Task: estimate the PBEsol, from the optical spectrum result for tetragonal SrPd2Be2 (#139) (wavelength: 633, thickness: 10).
Answer: Drude plasma frequency 4.01 eV

Q: What does r2SCAN, from the optical spectrum give for cubic Y2PtZn (#225)?
A: The Drude plasma frequency is 4.13 eV.

Q: What does r2SCAN, from the optical spectrum give for tetragonal TlY2Te6 (#139) (wavelength: 633, thickness: 10)?
A: The Drude plasma frequency is 5.67 eV.

Task: estimate the r2SCAN, from the optical spectrum result for cubic Ca2CdIn (#225).
Answer: Drude plasma frequency 5.40 eV

Task: estimate the r2SCAN+rVV10, from the optical spectrum result for rhombohedral Tl2Nb3S6 (#155).
Answer: Drude plasma frequency 2.05 eV

Task: estimate the r2SCAN, from the optical spectrum result for Hg3NbF6 (P-31m).
Answer: Drude plasma frequency 5.63 eV

Q: What does PBE, from the optical spectrum give for tetragonal SrPd2Bi2 (#129) (wavelength: 633, thickness: 10)?
A: The Drude plasma frequency is 3.78 eV.

Task: estimate the r2SCAN, from the optical spectrum result for tetragonal YPt2Al2 (#139).
Answer: Drude plasma frequency 6.28 eV

Task: estimate the r2SCAN, from the optical spectrum result for orthorhombic NaSrNiGa (#63).
Answer: Drude plasma frequency 3.47 eV

Task: estimate the r2SCAN, from the optical spectrum result for hexagonal CaMgPd (#189) (wavelength: 633, thickness: 10).
Answer: Drude plasma frequency 4.36 eV

Q: What does r2SCAN+rVV10, from the optical spectrum give for tetragonal BiTe2 (#129)?
A: The Drude plasma frequency is 6.56 eV.

Q: What does r2SCAN, from the optical spectrum give for rhombohedral Li3MgPt2Ge2 (#160)?
A: The Drude plasma frequency is 6.92 eV.

Task: estimate the r2SCAN, from the optical spectrum result for MoReB (Fmmm).
Answer: Drude plasma frequency 6.23 eV

Q: What does PBEsol, from the optical spectrum give for tetragonal BaAl2Si2 (#139) (wavelength: 532, thickness: 10)?
A: The Drude plasma frequency is 4.30 eV.

Task: estimate the r2SCAN, from the optical spectrum result for hexagonal CsThAu4 (#191) (wavelength: 633, thickness: 10).
Answer: Drude plasma frequency 4.35 eV

Task: estimate the r2SCAN, from the optical spectrum result for tetragonal KTl4 (#139).
Answer: Drude plasma frequency 3.75 eV

Task: estimate the r2SCAN, from the optical spectrum result for alpha-Nb2C (#62).
Answer: Drude plasma frequency 2.29 eV

Q: What does r2SCAN, from the optical spectrum give for tetragonal Y2Mg2In (#139) (wavelength: 250, thickness: 10)?
A: The Drude plasma frequency is 3.37 eV.

Task: estimate the PBEsol, from the optical spectrum result for tetragonal YRu2As2 (#139) (wavelength: 633, thickness: 10).
Answer: Drude plasma frequency 4.02 eV

Task: estimate the r2SCAN+rVV10, from the optical spectrum result for monoclinic NbTe2.
Answer: Drude plasma frequency 2.10 eV

Task: estimate the r2SCAN, from the optical spectrum result for tetragonal YRu2Ge2 (#139).
Answer: Drude plasma frequency 4.32 eV

Task: estimate the r2SCAN+rVV10, from the optical spectrum result for Hg3SbO2F6 (R-3m).
Answer: Drude plasma frequency 2.95 eV

Q: What does PBEsol, from the optical spectrum give for orthorhombic ZrGeSb (#62) (wavelength: 633, thickness: 10)?
A: The Drude plasma frequency is 3.48 eV.

Q: What does r2SCAN, from the optical spectrum give for rhombohedral Sc3HfC2 (#166)?
A: The Drude plasma frequency is 2.67 eV.